- Co2Ni3Al5 (space group C2/m, No. 12): DFT (PBEsol) volume 11.6 Å³ per atom
- La4Ni3PdZn2 (space group Cm): MACE-MPA-0 (machine-learned potential) volume 21.4 Å³ per atom
- Ga2Al2PSb3 (space group Cm, No. 8): PET-MAD-S 1.6 (machine-learned potential) volume 26.7 Å³ per atom
- FeMn2Pd2Ni3 (space group P2/m, No. 10): DFT (PBEsol) (remark: not the ground state) volume 12.4 Å³ per atom
- Sn4PtS5Se5 (space group Cm, No. 8): rev-vdW-DF2 volume 23.9 Å³ per atom
- BaSrNi2O6 (space group P-6m2, No. 187): LDA+U volume 12.0 Å³ per atom
- MgFeIr2 (space group Fm-3m, No. 225): rVV10 volume 14.5 Å³ per atom
- CaIn2Ge2 (space group P-3m1, No. 164): PET-OMat-S (machine-learned potential) volume 25.9 Å³ per atom